First-principles data

crystal & case & functional & remark & result \\
\hline
otherwise Cl-covered Si(001)-2×1 & reaction H2O(g) → OH* + H* (dissociative adsorption) at the two atoms of one dimer (bare Si and bare Si), 2.36 nm² cell & transition-state theory on RPBE//r2SCAN+rVV10 & r2SCAN+rVV10 missed its lab check on barriers & log10 of the reaction rate per free site (s⁻¹) from the gas phase at 1 Torr and 800 °C 3.5; log10 of the reaction rate per free site (s⁻¹) from the gas phase at 1 Torr and 1000 °C 3.4; base-10 log of the elementary-step rate constant, in s⁻¹, from the adsorbed initial state at 400 °C 10.7; base-10 log of the elementary-step rate constant, in s⁻¹, from the adsorbed initial state at 600 °C 11.2; base-10 log of the elementary-step rate constant, in s⁻¹, from the adsorbed initial state at 800 °C 11.5; base-10 log of the elementary-step rate constant, in s⁻¹, from the adsorbed initial state at 1000 °C 11.8 \\
hydroxylated α-cristobalite SiO$_{2}$(101) with 4.9 single silanols per nm² & reaction O-MoCl4* + SiH4 → O-MoHCl3* + SiH3Cl (ligand swap with a co-reactant; following O-H* + MoCl5 → O-MoCl4* + HCl; the grafted Mo is bonded to one O of the surface), 1.63 nm² simulation cell & transition-state theory on HSE06-D3(BJ)//r2SCAN+rVV10 with a CCSD(T) cluster correction & not checked against measurements & log10 of the reaction rate per free site in s⁻¹ from the gas at 1 Torr and 100 °C -5.0; log10 of the reaction rate per free site in s⁻¹ from the gas at 1 Torr and 200 °C -3.5; log10 of the reaction rate per free site in s⁻¹ from the gas at 1 Torr and 300 °C -2.5; log10 of the reaction rate per free site in s⁻¹ from the gas at 1 Torr and 400 °C -1.7; log10[k(100 °C)/s⁻¹], starting from the adsorbed state 3.1 \\